{"compound": "bare Cu(111)", "system": "reaction Ru(tmm)(CO)3 → Ru(tmm)(CO)2* + CO* (Ru(tmm)(CO)3 = tricarbonyl(trimethylenemethane)ruthenium) at a full inhibitor layer of benzotriazole (bound by benzotriazole → C6H4N3* + ½ H2; 4.7 per nm²), less one molecule per cell,, 1.48 nm² cell", "method": "r²SCAN+rVV10", "remark": "the inhibitors move aside, over an unknown barrier", "transition-state Bader charge of the reacting Cu atom [e]": 0.15, "transition-state Bader charge of the reacting Ru atom [e]": 0.70, "transition-state Bader charge of the reacting C atom [e]": 0.71}